DFT results

compound, space group, method, remark, ΔE_mix vs. Pmm2 Sr2Au3Ga and Pmm2 Sr2Au3Si [meV per atom]
Sr4Au6GaSi, No. 42, r²SCAN, doubtful: the cell and its end members may not have kept one structure, -3.704